Computed values

Q: What does r2SCAN+U give for V₂Sc₂O₇ (space group C2/m, no. 12) (remark: the magnetic order is undecided)?
A: The max. atomic moment is 0.80 Bohr magnetons, the net magnetization is 0.17 T and the magnetic energy difference ΔE = E_other − EFM (lowest-energy other order) is 1 meV per magnetic atom.